Simulation summary

crystal, system, functional, remark, result
HfO2:Sc (6.25 cat%) in the monoclinic P21/c phase with compensating V_O on 1.56% of sites, "Hf30Sc2O63 SQS supercell, one configuration, matched to the polar phase's (111) plane at -1% biaxial strain, own lowest-energy orientation", r2SCAN+rVV10, the monoclinic phase is strongly distorted, volume per cation site 34.47 Å³; mean in-plane stress (positive if tensile) 0.2 GPa
As + Xe system (two neutral atoms in free space), "lowest state found, referenced to the free atoms", scalar-relativistic MP2, not checked against measurements, interaction energy (3.75 Å apart) 0.012 eV
amorphous In-Ga-Zn-O (In:Ga:Zn = 2:3:1), "O atom (neighbours Ga at 1.84 Å (which has 4 O), Zn at 1.92 Å (4 O), Zn at 1.98 Å (4 O); 2.78 Å from the defect) at interstitial H (charge -1; as H on metal; nearest metals Zn at 1.6 Å, Ga at 2.6 Å, Ga at 2.7 Å, Ga at 3.1 Å and Ga at 3.1 Å)", HSE06 ΔSCF on r2SCAN geometries, "not checked against measurements; a learned potential made the glass; usually not the lowest form at this charge; without the cell's charged background, about 0.2 eV higher per unit of positive charge", core-level O 1s binding-energy shift (relative to its element's mean in the defect-free film) -0.08 eV
α-cristobalite SiO2(101) terminated by 4.9 non-geminal single silanol groups per nm², "reaction O-WF5* + Si2H6 → O-WHF4* + SiH2(SiH3)F (ligand swap with a co-reactant; following O-H* + WF6 → O-WF5* + HF; the grafted W is bonded to one O of the surface), 1.63 nm² supercell", transition-state theory on ωB97M-V//r2SCAN+rVV10, not checked against measurements, "log10 of the rate of crossing the barrier in s⁻¹ (from the gas at 1 Torr, per free site, 100 °C) -10.2; log10 of the rate of crossing the barrier in s⁻¹ (from the gas at 1 Torr, per free site, 200 °C) -7.9; log10 of the rate of crossing the barrier in s⁻¹ (from the gas at 1 Torr, per free site, 300 °C) -6.4; log10 of the rate of crossing the barrier in s⁻¹ (from the gas at 1 Torr, per free site, 400 °C) -5.3; log10 of the rate constant of crossing the barrier in s⁻¹ (from the adsorbed state, 100 °C) -4.4; log10 of the rate constant of crossing the barrier in s⁻¹ (from the adsorbed state, 200 °C) -1.1"